## Cr₃Pt (Pm3̄n, No. 223), (111) slab, top layer a half-occupied layer of Pt, then 3 Cr
r2SCAN results
sphere-integrated magnetic moment of the topmost chromium atoms: 3.50 Bohr magnetons

## CeMg₂Ni₉ (R3̄m, No. 166), (011̄2) slab, top layer 3 Ni, then Mg
r2SCAN results
sphere-integrated magnetic moment of the topmost nickel atoms: 0.51 Bohr magnetons
sphere-integrated magnetic moment of the topmost cerium atoms: 0.45 Bohr magnetons

## YTi₂Al₄ (I4/mmm, No. 139), (100) slab, top layer 2 Al, then YTi₂
r2SCAN results
sphere-integrated magnetic moment of the topmost titanium atoms: 0.71 Bohr magnetons

## MnFeSi₂O₆ (C2/c, No. 15), (001) slab, top layer O, then O and O
r2SCAN+U results
sphere-integrated magnetic moment of the topmost iron atoms: 3.33 Bohr magnetons
sphere-integrated magnetic moment of the topmost manganese atoms: 4.11 Bohr magnetons

## Ni(O2)2F2 (Pca21), (100) surface, ending in O over O and O
r2SCAN+rVV10 results
sphere-integrated magnetic moment of the topmost oxygen atoms: 0.56 Bohr magnetons
sphere-integrated magnetic moment of the topmost nickel atoms: 1.40 Bohr magnetons

## Sr₂Mn(PO₄)(P₂O₇) (P2₁/c, No. 14), (011) slab, top layer SrO₄, then O
r2SCAN+U results
sphere-integrated magnetic moment of the topmost manganese atoms: 3.34 Bohr magnetons

## Fe2(SO4)3 (R-3), (0001) surface, ending in Fe over 3 O
r2SCAN+U results
sphere-integrated magnetic moment of the topmost iron atoms: 3.66 Bohr magnetons

## nickel sulfate (Cmcm, No. 63), (110) slab, top layer O, then S and 2 O
r2SCAN+U results
sphere-integrated magnetic moment of the topmost nickel atoms: 1.68 Bohr magnetons

## Ag₃AuF₈ (C222, No. 21), (001) slab, top layer a half-occupied layer of AgF₂, then Ag
r2SCAN results
sphere-integrated magnetic moment of the topmost silver atoms: 0.14 Bohr magnetons

## RbGdSe₂ (R3̄m, No. 166), (0001) slab, top layer a half-occupied layer of Rb, then Se
r2SCAN+rVV10 results
sphere-integrated magnetic moment of the topmost gadolinium atoms: 6.99 Bohr magnetons

## MnPd2O6 (P-31m), (0001) surface, ending in 3 O over MnPd2
r2SCAN+rVV10 results
sphere-integrated magnetic moment of the topmost manganese atoms: 2.55 Bohr magnetons

## MnTi4(PO4)6 (R-3), (0001) surface, ending in Ti over 3 O
r2SCAN+U results
sphere-integrated magnetic moment of the topmost manganese atoms: 4.09 Bohr magnetons